compound	symmetry	system	method	remark	work function [eV]
Nb2NiS4Se2	-	free-standing 2D crystal	DFT (PBEsol)	doubtful	5.39
(10-10)-oriented ZnCu2IrSc4 surface	R-3m, #166	5.3 Å film	r2SCAN meta-GGA	-	3.42